Calculated properties

Q: What does GGA-PBEsol give for YZrCoNiAl (space group Pmm2) ((1+1) SL)?
A: The formation energy is -0.44 eV/atom.

Task: estimate the WC result for Ca$_{2}$Ni$_{3}$CuSi$_{2}$ (space group P3m1) (remark: doubtful: it includes the strain energy of another functional's geometry).
Answer: formation energy -0.51 eV/atom

Task: estimate the DFT-LDA result for CuAuS$_{2}$F$_{2}$ (space group P2/m) ((1+1) SL).
Answer: formation energy -0.63 eV/atom

Task: estimate the RPA@r²SCAN result for NbMoC2 (space group P63/mmc).
Answer: formation energy -0.07 eV/atom

Task: estimate the PET-MAD-S 1.6 (machine-learned potential) result for GeScBiS$_{2}$Te$_{2}$ (space group Imm2) ((3+3) SL).
Answer: formation energy -0.66 eV/atom

Q: What does HSE06 hybrid DFT give for Ca₂Cu₂LaScSe₆ (space group P1̄, No. 2) (2:2 superlattice)?
A: The formation energy is -1.67 eV/atom.

Q: What does HSE06 hybrid DFT give for YLuAg$_{2}$Te$_{4}$ (space group P$\bar{3}$m1) ((2+2) SL)?
A: The formation energy is -1.08 eV/atom.

Q: What does rVV10 give for tantalum(IV) telluride (TaTe$_{2}$) (space group P$\bar{6}$m2)?
A: The formation energy is -0.24 eV/atom.

Q: What does rev-vdW-DF2 give for PNBrCl (space group Cm) ((1+1) SL)?
A: The formation energy is -0.57 eV/atom.

Task: estimate the GGA-PBEsol result for VCuAl (space group P4/nmm).
Answer: formation energy -0.20 eV/atom

Q: What does HSE06 hybrid DFT give for Ag$_{2}$SiTeSe$_{2}$ (space group Cmc2$_{1}$)?
A: The formation energy is -0.30 eV/atom.

Q: What does GGA-PBEsol give for chalcopyrite zinc tin antimonide?
A: The formation energy is -0.02 eV/atom.

Task: estimate the MS-B86bl result for YScN$_{2}$ (space group P4/mmm) ((1+1) SL).
Answer: formation energy -1.68 eV/atom

Q: What does PET-OMat-S (machine-learned potential) give for Ir2GaGe (space group P21/c) (2 + 2 superlattice)?
A: The formation energy is -0.29 eV/atom.

Q: What does GGA-PBEsol give for sodium potassium niobate (KNaNb$_{2}$O$_{6}$) (space group Pmma) ((2+2) SL)?
A: The formation energy is -2.58 eV/atom.

Q: What does TM give for Zn2Cd2SSeTe2 (space group P-4) (2 + 2 superlattice) (remark: doubtful: it includes the strain energy of another functional's geometry)?
A: The formation energy is -0.45 eV/atom.